First-principles data

Q: What does r²SCAN-L give for hexagonal Co12HfTiSi8 in P-6m2, No. 187?
A: The cell volume per atom is 11.6 Å^3/atom.

Task: estimate the PBEsol result for tetragonal Cu3AsS4 in I-42m, No. 121.
Answer: N(E) within ~0.4 eV of EF 0.257 states/eV per atom

Q: What does PET-MAD-S 1.6 (machine-learned potential) give for a neutral Se-on-Pd antisite in PdBiSe in P3m1 (27-atom cell, from the pure elements)?
A: The E_form is 0.68 eV.

Task: estimate the r2SCAN result for tetragonal PdNi4 in I4/m, No. 87.
Answer: net magnetic moment μ 0.68 μB per atom